{"formula": "Ba2AlNbO6", "sg": "P4/mmm", "xc": "PW91", "remark": "doubtful: the gap is so narrow that the bands may be inverted", "hole effective mass m_h* harmonically averaged over directions [mₑ]": 1.354}